crystal; space group; case; functional; remark; result
Zr3TeO8; Pc; -; r²SCAN; -; "volumetric mass density 5.93 g cm⁻³; crystal binding energy relative to isolated atoms 6.52 eV/atom"
Ca2Eu(BO3)2; C2/c; -; r²SCAN; -; enthalpy of formation -3.10 eV/atom
Ba3Al2Te6; R-3c; -; HSE06; -; "calculated smallest direct band-gap energy E_g,dir 2.62 eV; volumetric mass density 4.60 g cm⁻³"
LiAlAs; P-3m1; -; r²SCAN; -; calculated band-gap energy 0.42 eV
KGa2TiSbO8; P42/m; -; r²SCAN; -; enthalpy of formation -2.24 eV/atom
CsSc2PaS4; P-6m2; -; r²SCAN; -; volume 22.4 Å^3/atom
AgBi5Ta4O18; Cm; (11-1) surface; r²SCAN; -; surface energy σ 0.90 J/m^2
KY4Th3As6Te2; R-3m; -; r²SCAN; -; modulus of elasticity 99 GPa
In4GeTe4; I-4; -; r2SCAN+rVV10; -; "volumetric mass density 5.63 g cm⁻³; decomposition energy ΔE_d (compound minus competing phases) 20 meV/atom; crystal binding energy relative to isolated atoms 3.11 eV/atom"
TaNiGa; F-43m; -; r²SCAN; -; "shear modulus 102 GPa; modulus of elasticity 257 GPa"
Sr2LaTe3; I4/mmm; (001) surface; r²SCAN; -; surface energy σ 0.33 J/m^2
Na12(CN2)5; C2/m; -; r2SCAN+rVV10; -; volume 14.1 Å^3/atom
Be3B13N15; R3m; (10-11) surface; r²SCAN; may be polar; surface energy σ 2.39 J/m^2
NaBiTe2; R-3m; -; HSE06 with spin-orbit coupling; -; "offset of the lowest direct bandgap above the fundamental bandgap (HSE06 hybrid functional with spin–orbit interaction) 0.12 eV; HSE06 band gap reduction due to spin-orbit coupling 0.82 eV"
Zn2SI2; P3m1; (10-10) surface; r2SCAN+rVV10; -; surface energy σ 0.23 J/m^2
GeNF; P-3m1; -; DD-RSH-CAM with spin-orbit coupling; -; calculated bandgap difference (lowest direct − fundamental, DD-RSH-CAM) 0.40 eV
Ce6SiO12; R-3; -; PBEsol; -; "shear modulus 59 GPa; modulus of elasticity 157 GPa"
YThBeAl2Si3; P3m1; -; LDA; -; total magnetic moment per atom 0.00 μB/atom
V2Si4O13; C2; -; r2SCAN+U; -; enthalpy of formation -2.76 eV/atom
K2MgO2; Ibam; -; HSE06; -; calculated smallest direct band-gap energy E_g,dir 4.62 eV
PbHg6In8Te20; I-4; -; r2SCAN+rVV10; -; "volumetric mass density 6.59 g cm⁻³; decomposition energy ΔE_d (compound minus competing phases) 33 meV/atom; crystal binding energy relative to isolated atoms 2.57 eV/atom"
Sc5O6; C2/m; neutral vacancy on the O sublattice; r²SCAN; -; change in net magnetic moment per vacancy 0.00 μB
Ti5S6; P-3m1; -; r2SCAN+rVV10; -; "volumetric mass density 4.05 g cm⁻³; decomposition energy ΔE_d (compound minus competing phases) 86 meV/atom; crystal binding energy relative to isolated atoms 5.51 eV/atom; density of states at the Fermi level 0.35 per eV per atom"
Pd5Be4P; P4/mmm; -; PBEsol; -; "volumetric mass density 7.98 g cm⁻³; density of states at the Fermi level 0.34 per eV per atom"